Formula	Case	Method	Remark	d(W–C) at the TS (bond cleaved) [Å]	Lower bound on the magnitude of the imaginary frequency at the transition state [cm-1]
bare Re(0001)	reaction W(CO)6 → W(CO)5* + CO* (dissociative adsorption), 1.05 nm² cell	r2SCAN+rVV10	the saddle may be that of another motion	2.24	35
bare Ir(111)	reaction W(CO)6 → W(CO)5* + CO* (dissociative adsorption), 1.02 nm² cell	r2SCAN+rVV10	other bonds change too	2.32	36